Calculated properties

formula & symmetry & system & functional & remark & magnetic moment per atom [μB per atom] \\
\hline
NbVSn$_2$S$_6$Se$_2$ & Cm & - & DFT-PBEsol & - & 0.10 \\
(001)-oriented MgMnF$_4$ surface & C2/c & 3.6 Å thick film & DFT-r2SCAN & - & 0.83 \\
RuCo$_3$Cu & R3m & - & DFT-r2SCAN & - & 1.20 \\
(100)-oriented CuFeSb surface & P4/nmm & 7.7 Å thick film & DFT-HSE06 & - & 1.06 \\
(11-20)-oriented PdFeTe$_2$ surface & P-3m1 & 8.0 Å thick film & DFT-r2SCAN & - & 0.90 \\
Ru$_4$Ir$_4$Co & - & thin film exposing the (100) face, thickness ≈ 8 Å, indices referred to the ordered cell & DFT (LDA) & - & 0.01 \\
Mn5Te4 & I4/m & - & DFT-PBEsol & - & 1.00 \\
U$_2$PN$_2$ & P-3m1 & - & optPBE-vdW & - & 0.28 \\
ZrFeH & Pmma & - & DFT-PBEsol & - & 0.32 \\
Mn$_6$SiGe & P4/mmm & - & DFT-r2SCAN & doubtful: the cells may be in different spin or electronic states, so their differences needn't come from the stated change & 1.78 \\
(110)-oriented Cr$_4$Rh$_4$Ni$_5$ surface & I4/m & 6.5 Å thick film & DFT-PBEsol & - & 0.43 \\
Fe$_4$PdNi$_5$ & Pmmm & - & DFT-HSE06 & doubtful: it relaxed to a cell whose proportions differ from the given one's by over 8% & 1.71 \\
(10-10)-oriented CoSb$_2$O$_6$ surface & P-31m & 9.0 Å thick film & PBEsol+SOC & not the ground state & 0.33 \\
(110)-oriented NiWO$_4$ surface & P2/c & 7.1 Å thick film & DFT-PBEsol & not the ground state & 0.33 \\
BiMnO3 & Pnma & (001) surface, 8.1 Å film & DFT-PBEsol & - & 0.80 \\
TiTcCoSn & F-43m & (110) surface, 4.3 Å film & DFT-r2SCAN & doubtful & 0.31 \\